DFT results

reaction of adsorbed HCOOH with adsorbed Cl to give adsorbed HCOO and adsorbed HCl on Ru(0001) pre-covered with 5.9 Cl atoms per nm², in-plane cell area 1.02 nm² by optB88-vdW//rev-vdW-DF2 (remark: the same calculation in rev-vdW-DF2 missed its lab check on clean surfaces' barriers; the saddle is mainly another motion than the bond's breaking) -> E_act vs. separately adsorbed reactants 0.87 eV, transition-state energy relative to the separately adsorbed products 0.59 eV, transition-state energy relative to that on the clean surface, both referenced to the gas phase 0.44 eV
Si dangling bond back-bonded to three Si atoms near the HfO2/Si(001) interface, 0.6 Å into the Si from interface 1, the upper (001) face of Si against HfO2, total charge -1, reaction: Si-H → H in one of that atom's back bonds by HSE06 (remark: one path at one site in one model; a carrier stays in the bands, so the reacting atoms have another charge; this method missed its lab check) -> forward barrier height 1.51 eV, barrier height for the reverse reaction 0.11 eV, ΔE = E_final − E_initial 1.40 eV